Computed values

crystal  system  theory  remark  result
wurtzite Ga0.75Sc0.25N alloyed with Al at 8.33% of the cation sites  stress-free, single Ga32Sc12Al4N48 special quasirandom structure, collective polarization reversal through the hexagonal-BN-like intermediate  GGA-PBEsol  the same calculation in r2SCAN+rVV10 missed its lab check; real films switch at far lower fields  intrinsic coercive field from the path's steepest slope (forward) 23.0 MV/cm; intrinsic coercive field from the path's steepest slope (backward) 23.1 MV/cm
O atom elimination from ReOF upon gas-phase electron capture to leave the ReF⁻ anion  -  B2GP-PLYP-D3(BJ)//ωB97X-D3(BJ)  not checked against measurements  thermochemical threshold energy at 0 K 5.66 eV
Zn adatom on free-standing DV-graphene  -  HSE06+rVV10 on r²SCAN+rVV10 geometries  the same calculation in r2SCAN+rVV10 missed its lab check  binding energy (at its deepest site, against the free atom, positive if bound) 2.90 eV; energy relative to the free atom (at the transition state for passing through) 0.28 eV; energy relative to an adatom on the pristine sheet (at its deepest site) -2.75 eV; energy relative to an adatom on the pristine sheet (at the transition state for passing through) 0.44 eV
HfO2 in the polar orthorhombic Pca2_1 phase  film orientation (001), biaxial strain 0%, switching mode uniform, path with polar and spacer layers exchanged  DFT-LDA  the same calculation in r2SCAN+rVV10 missed its lab check; real films switch at far lower fields  intrinsic coercive field from the path's steepest slope (forward) 19.3 MV/cm; intrinsic coercive field from the path's steepest slope (backward) 19.3 MV/cm
elementary step SiHBr* + * → SiH* + Br* on tetragonal WSi2(112) with Si termination  -  harmonic transition-state theory on r²SCAN+rVV10//rev-vdW-DF2  the same calculation in rev-vdW-DF2 missed its lab check on barriers; the surface itself rearranges  log10 of the forward rate constant in s⁻¹ (200 °C) 10.5; log10 of the forward rate constant in s⁻¹ (300 °C) 10.8; log10 of the forward rate constant in s⁻¹ (400 °C) 11.0
gaseous Al(nBu)Cl2  name: butyldichloroaluminium  CCSD(T)//ωB97X-D3(BJ)  not checked against measurements  adiabatic electron affinity 0.82 eV; anion vertical detachment energy 1.94 eV
bare α-Al2O3(0001)  C atom (bonded to 2 H, C and Zn, and to Al of the surface; C-C 1.54 Å, C-Zn 2.02 Å, C-surface Al 2.31 Å) of intact adsorbed ZnEt2, coverage 0.73 per nm²  r²SCAN ΔSCF on r²SCAN+rVV10 geometries  its lab check passed, but had no case like this; at best metastable, as a reacted form is lower  core-level C 1s binding energy (from the vacuum level of the adsorbate-free surface, calibrated to one measured line) 290.05 eV
ZrO2:Ce (Pca2₁, Ce on 6.25% of cation sites)  (111) film, -1% epitaxial strain, one Zr30Ce2O64 SQS supercell  DFT-LDA  not checked against measurements  lattice constant a 5.202 Å; lattice constant b 5.030 Å; lattice constant c 5.049 Å
amorphous SiO2 after drying, with 1.4 free OH/nm² and exposed, strained Si centers  surface O atom (bonded to Si, and to C of the adsorbate; 0.2 Å below the adsorbate-free surface's top heavy atom) beside reacted MeCHO (inserted into a surface Si-O bond), areal coverage of 0.69 per square nanometer  HSE06 ΔSCF on r²SCAN+rVV10 geometries  its lab check passed, but had no case like this; one small patch, and a learned potential made the glass; the surface is metastable, as it has a lower form; other products may be lower  core-level O 1s binding energy (from the vacuum level of the adsorbate-free surface, calibrated to one measured line) 538.14 eV; core-level O 1s binding-energy shift (relative to the substrate's own line) -0.02 eV
HfBr4 adsorbed on bare θ-TaN(0001), ending in Ta  coverage 1.12 per nm², intact  r²SCAN+rVV10  partly dissociated, with a bond stretched by over 18%; the surface is metastable, as it has a lower form; at best metastable, as a reacted form is lower in r2SCAN+rVV10  net Bader charge on the adsorbate -1.38 e; work function change on adsorption -1.00 eV
4H-carborundum  point defect B(C), at a cubic (k) C lattice site, total spin moment 1 μB in the 0 charge state and 0 μB in the -1 charge state  HSE  such values missed their lab check  emission width at 0 K (electron capture at charge 0) 0.44 eV
Ar + Ca system (two neutral atoms in free space)  lowest state found, head-on (180° c.m. scattering), c.m. energies  scalar-relativistic Hartree-Fock  not checked against measurements  distance of closest approach (at 1000 eV) 0.4685 Å; distance of closest approach (at 3000 eV) 0.3035 Å
clean Ru(0001)  reaction [C6H5N]H* + Hf(NMe2)4 → [C6H5N]Hf(NMe2)3* + HNMe2 (Hf(NMe2)4 = tetrakis(dimethylamido)hafnium) at a full inhibitor layer of aniline (bound by aniline → C6H6N* + ½ H2; 1.9 per nm²), 1.57 nm² periodic slab model  r²SCAN+rVV10  -  Bader charge of the reacting H atom at the transition state 0.45 e; Bader charge of the reacting Hf atom at the transition state 2.44 e
conversion of surface-bound TiCpCl3 and AlCl3 into surface-bound TiCpCl2 and AlCl4 on aluminum-terminated Al3Ti(110)  -  optB88-vdW//rev-vdW-DF2  this method puts whole depositions too far uphill  reaction energy (each species adsorbed separately) -0.41 eV
O(ads) on the (Co,Si)-terminated (100) face of CoSi  oxygen coverage of 1.3 nm⁻², most stable position  rev-vdW-DF2  -  vibrational frequency of O in the fixed host (lowest of three modes) 318 cm⁻¹; vibrational frequency of O in the fixed host (middle of three modes) 387 cm⁻¹; vibrational frequency of O in the fixed host (highest of three modes) 538 cm⁻¹
HCOOH* dissociation to HCOO* + H* at the (111) surface of copper  -  harmonic transition-state theory on r²SCAN+rVV10//rev-vdW-DF2  the same calculation in rev-vdW-DF2 missed its lab check on barriers  log10 of the forward rate constant in s⁻¹ (200 °C) 8.5; log10 of the forward rate constant in s⁻¹ (300 °C) 9.3; log10 of the forward rate constant in s⁻¹ (400 °C) 9.8; log10 of the backward rate constant in s⁻¹ (300 °C, per site at unit coverages) 3.8; log10 of the reaction probability per collision from the gas (300 °C) -1.5
free-standing (111) slab of monoclinic (P21/c) Hf0.5Zr0.5O2 with 5 cation layers  interleaved Hf and Zr planes, top and bottom surfaces each with 5 H2O adsorbed per 49 Å² cell  r²SCAN+rVV10  this method missed its lab check  surface energy (mean of both faces, relative to the crystal and free H2O at 0 K) -0.44 J/m2; energy change from the bare film (per H2O taken up, negative if favorable) -1.274 eV
Ar + Y system (two neutral atoms in free space)  lowest state found, head-on (180° c.m. scattering), c.m. energies  scalar-relativistic PBE0  not checked against measurements  distance of closest approach (at 1000 eV) 0.546 Å; distance of closest approach (at 3000 eV) 0.3732 Å
single Ru adatom on Rh(111) with both in-plane lattice constants reduced by 3%  -  RPBE  not checked against measurements  hopping diffusion barrier in the easiest direction 0.124 eV
reactant-complex minimum on the gas-phase potential energy surface for SiCl3(CH2CH2CH3) + HOSiH2OSiH2OH → SiCl2(CH2CH2CH3)(OSiH2OSiH2OH) + HCl  singlet; second reactant: a molecular model of a pair of neighbouring silanols; surface modeled: silica  PW6B95-D3(BJ)//ωB97X-D3(BJ)  not checked against measurements  enthalpy at 298 K relative to the separated reactants -29.3 kJ/mol
Mg and Sn co-doped wurtzite AlN (16.7% and 16.7% of cation sites, respectively)  0 GPa, Al32Mg8Sn8N48 quasirandom supercell, single configuration, one polar domain  r²SCAN  not checked against measurements  elastic constant C11 329 GPa; elastic constant C12 122 GPa; elastic constant C13 98 GPa; elastic constant C33 308 GPa; elastic constant C44 96 GPa
aqueous conversion of [La(C3H2O4)(H2O)8]⁺ (capped square antiprismatic, singlet, ligand bound by 1 carboxyl O) to [La(C3H2O4)(H2O)7]⁺ (square antiprismatic, singlet, ligand bound by 1 carboxyl O)  balanced by liquid water; ligand, in any protonation state: malonate  ωB97M-V/SMD//B3LYP-D4 with no outer waters  not checked against measurements  standard Gibbs energy change at 25 °C -4.0 kJ/mol
diamond-cubic germanium  point defect W(Ge), neutral charge state, spin moment 2 μB, defect density 1×10²⁰ cm⁻³  PBEsol (partly with r²SCAN force constants) + T-matrix and Boltzmann transport  the same calculation in r2SCAN missed its lab check; leaves out scattering by the defect's spin or reorientation; from a small supercell, whose images affect the defect strongly; the host's gap nearly or wholly closes in this functional  lattice thermal conductivity at 300 K (free paths limited by boundaries to 20 nm) 5.49 W/(m K); lattice thermal conductivity at 300 K (free paths limited by boundaries to 100 nm) 9.71 W/(m K); lattice thermal conductivity at 300 K (free paths limited by boundaries to 1000 nm) 15.8 W/(m K)
gas-phase reaction PdMe2(tmeda) → PdMe2 + tmeda  tmeda: tetramethylethylenediamine  a collision-limit estimate on ωB97M(2)//PBE0-D3(BJ)  not checked against measurements  log10 of an upper bound on the high-pressure rate constant in s⁻¹ (200 °C) -1.5; log10 of an upper bound on the high-pressure rate constant in s⁻¹ (300 °C) 2.2; log10 of an upper bound on the high-pressure rate constant in s⁻¹ (400 °C) 4.8